Calculated properties

DFT-r2SCAN gives RaSrAl₄O₈ in Imm2, orthorhombic an energy separation ΔE to the next valence band of 0.03 eV.
r²SCAN+rVV10 shifted to the HSE06 gap predicts that C₈H₆N₃NaO₂ in C2/c, monoclinic has a principal refractive index at 589 nm (axis inclined 29° to c) of 1.77, a refractive index along the b axis at 589 nm of 1.78 and a refractive index for 589 nm light polarised at an angle of 25° to the a-axis of 1.93.
r²SCAN shifted to the HSE06 gap predicts that Cm2H4Te in R-3m has a calculated excess of the optical onset over the energy gap of 0.55 eV, an E_onset (direct absorption, α = 10/μm) of 2.91 eV, a 589 nm absorption coefficient due to k-conserving transitions of 0.00 per μm and an ideal solar cell efficiency η (thickness L = 0.5 μm, direct absorption) of 7.8 %.
r²SCAN+U gives nickelic sulfate (Ni₂(SO₄)₃) in C2/c, monoclinic an enthalpy of formation of -1.3 eV/atom.
DFT-r2SCAN gives HfMoGe in Pnma, orthorhombic a colour parameter L* of 77, an a* coordinate in CIELAB color space of -1, a CIELAB yellow-blue coordinate b* of 2 and a chroma in the CIE L*a*b* colour space of 2.
r²SCAN+SOC predicts that CrCoSi in Pnma, orthorhombic has a MAE/V of 0.045 MJ/m³ and a magneto-crystalline anisotropy energy E_MCA of 0.010 meV per magnetic atom.
DFT-r2SCAN gives Bi3TiTaO9 in P21 an EFG Vzz (Ti) of 2.23 ×10²¹ V/m², a ηQ(Ti) of 0.38, a magnitude of e²qQ/h at the Ti site of 13.3 MHz, a highest Ti NQR frequency of 2.82 MHz, an EFG Vzz (Ta) of 9.14 ×10²¹ V/m² and a ηQ(Ta) of 0.29.
DFT-r2SCAN predicts that Ba₄(HF₂)(PF₆)₃F₄ in P-1, triclinic has a K/μ of 2.11, a P-wave velocity VP of 3.51 km/s, a S-wave velocity VS of 1.89 km/s, a mean sound velocity vm of 2.11 km/s, a ΘD of 261 K and a κph,min of 0.70 W m-1 K-1.
DFT-r2SCAN gives Sc6Ni7Al16 in Fm-3m a minimum nickel–aluminum bond distance d_min of 2.46 Å and a minimum scandium–aluminum bond distance d_min of 2.87 Å.
DFT-r2SCAN predicts that YbAgO₂ in R-3m, rhombohedral has a dE_g/dP of 1.9 meV/GPa, a calculated volume deformation potential of the band gap aV of -0.22 eV, a calculated dE_g^dir/d ln V of -0.82 eV, a logarithmic volume derivative of the magnetic moment of 0.01 and a bulk modulus under hydrostatic loading of 116 GPa.
r²SCAN+rVV10 shifted to the HSE06 gap predicts that Ca₃LaAs₃ in P2₁3, cubic has a zero-frequency electronic refractive index of 3.14, an electronic contribution to the dielectric constant of 9.86, a refractive index at 589 nm of 4.05, an E_onset (direct absorption, α = 1/μm) of 1.70 eV, a calculated excess of the optical onset over the energy gap of 0.03 eV and an E_onset (direct absorption, α = 10/μm) of 2.15 eV.
r²SCAN shifted to the HSE06 gap predicts that Ba₂Sc₂O₅ in Ima2, orthorhombic has a zero-frequency electronic refractive index of 1.94, an electronic contribution to the dielectric constant of 3.77, a refractive index at 589 nm of 1.98, a static electronic birefringence of 0.021, a Δn at 589 nm of 0.023 and an Abbe number Vd of 34.